Ru2B3 (P63/mmc) / rev-vdW-DF2 / nearest-neighbour B-B distance: 1.854 angstrom / minimum B-Ru distance: 2.185 angstrom / nearest-neighbour Ru-Ru distance: 2.817 angstrom